Calculated properties

Q: What does rev-vdW-DF2 give for the bond-breaking step Rh(CH₂CHCH₂)(CO)₂* → Rh(CH₂CHCH)(CO)₂* + hydrogen adatom on rhodium (211) with a preadsorbed CO density of 7.5 nm⁻² (lateral cell area: 1.07 nm²) (remark: this method missed its lab check on clean surfaces' barriers; the barrier may be too high, as the path starts above the reactants' lowest state; the layer rearranges into a higher form than its reference, and a lower one may exist; it binds differently on the clean surface)?
A: The change in apparent activation energy relative to the clean surface, both measured from the gas phase is 2.08 eV.

Task: estimate the rev-vdW-DF2 result for the reaction CH3OH* → CH3* + OH* on Mo(321) precovered with 1.2 C6H6 per nm² (1.67 nm² cell) (remark: this method missed its lab check on clean surfaces' barriers; the clean surface's cell may differ in width).
Answer: change in apparent activation energy relative to the clean surface, both measured from the gas phase 0.06 eV

Q: What does optB88-vdW//rev-vdW-DF2 give for the reaction Ru(tmm)(CO)3* → Ru(tmm)(CO)2* + CO* on Ru(10-15) precovered with 8.9 O per nm² (1.69 nm² cell, tmm: trimethylenemethane) (remark: the same calculation in rev-vdW-DF2 missed its lab check on clean surfaces' barriers; the layer has a lower arrangement that the search missed; the barrier may be far too high, as the path may not begin at the reactant's lowest pose; the layer rearranges into a higher form than its reference, and a lower one may exist; the search may have missed a lower arrangement of the layer; the clean surface's value is doubtful)?
A: The change in apparent activation energy relative to the clean surface, both measured from the gas phase is 2.14 eV.

Q: What does rev-vdW-DF2 give for the reaction CH3CH2OH* → CH3CHOH* + H* on Ir(111) precovered with 3.1 acac per nm² (1.61 nm² cell, acac: acetylacetonate) (remark: this method missed its lab check on clean surfaces' barriers; the layer has a lower arrangement that the search missed; the search may have missed a lower arrangement of the layer; the clean surface's cell may differ in width)?
A: The change in apparent activation energy relative to the clean surface, both measured from the gas phase is 0.55 eV.